bare Mo(110) slab, FC6H4NH2 adsorbed, 1.12 nm² surface unit cell, gas-phase pressure of 10 Pa; transition-state theory on optB88-vdW//r2SCAN+rVV10 (remark: not checked against measurements); log10 θ_mol,eq (fractional, non-reactive) at 250 °C: 0.0